dicobalt hexacarbonyl tert-butylacetylene adsorbed on bare RuAl(110) (coverage 1.00 per nm², intact) was studied in rev-vdW-DF2 (remark: at best metastable, as a reacted form is lower in r2SCAN+rVV10), where its minimum C-Ru distance between adsorbate C and surface Ru equals 1.98 angstrom.
Within rev-vdW-DF2, adsorbed CN on Ru(0001) with preadsorbed N at 5.9 atoms/nm² (1.02 nm² cell) is found to have a nearest surface Ru distance from adsorbate C of 1.98 angstrom, a nearest surface Ru distance from adsorbate N of 2.28 angstrom and a C–N bond length in the adsorbate of 1.23 angstrom.